We ran HSE on threefold vacancy beside Ti and Sr in HfO2 at Δμ(O) = −2 eV and found that its effective electron correlation energy U is 1.15 eV and its Eb is 2.80 eV.